DFT results

compound; symmetry; system; theory; remark; result; experiment
WNbS2Se2; P-6m2; neutral Nb-on-W antisite, 24-atom cell, from the pure elements; PET-OMAD-S (machine-learned potential); doubtful: it includes the strain energy of another functional's geometry; E_form -1.22 eV; -
chalcopyrite copper indium sulfide; -; (110) facet, 3.9 Å thick film; hybrid DFT (HSE06); -; EA 3.73 eV; CuInS2 (chalcopyrite, I-42d): electron affinity 4.04 eV
TlAlPAs; Pm; -; PET-OMat-S (machine-learned potential); -; formation enthalpy -0.15 eV per atom; -
CuAl2-type NiZr₂; -; neutral interstitial C (Cᵢ), nickel-rich, 24 atoms/cell; DFT-PBE; -; E_form 0.21 eV; -
trigonal MoSe₃TeW; P3m1, No. 156; Bi incorporated on the W sublattice (Bi_{W}), 1/4 substitution; rVV10; -; calculated E_gap (HOMO-LUMO) 0.000 eV; -
10H-lead(II) iodide; -; two-dimensional structure, 1-layer slab; PBE+D3(BJ); -; EA 3.75 eV; -
rhombohedral In₂SeTe; R3m, No. 160; two-dimensional structure, N = 3 layers; r2SCAN+D3(BJ); -; calculated minimum direct band gap 0.933 eV; -
orthorhombic NiRuSi₂Zr; F222, No. 22; -; MACE-MPA-0 (machine-learned potential); -; cell volume per atom 14.7 A^3/atom; -
Sb2SSeTe; Pm; -; PBE+D3(BJ); without LO-TO splitting; top zone-centre optical mode 248 cm^-1; -
ZnSnSb2; I-42d; neutral Sb-on-Zn antisite, 32-atom cell; DFT-PBEsol; -; "average displacement of first-nearest-neighbor atoms away from the defect site 0.308 Å; largest displacement magnitude among host-lattice atoms 0.309 Å"; -
B4 magnesia; -; (101̄0) facet, 14.3 Å thick film; hybrid DFT (HSE06); -; calculated minimum direct band gap 4.522 eV; bulk MgO (rock salt, Fm-3m): band gap 7.7 eV
tetragonal PdPtSi; I4̄m2, No. 119; Co incorporated on the Pd sublattice (Co_{Pd}), 1/8 substitution; PET-OMat-S (machine-learned potential); -; substitutional energy 0.42 eV; -